monoclinic K₃MoCl₆ (potassium molybdenum chloride) (space group P2₁/c); PBE; calculated density 2.35 g/cm3; energy relative to competing phases 19 meV per atom; cohesive energy (E_coh) 3.34 eV atom⁻¹
triclinic PbLuAuSe₃ (lead lutetium gold selenide) (space group P-1); rev-vdW-DF2; net magnetization 0.00 μB per atom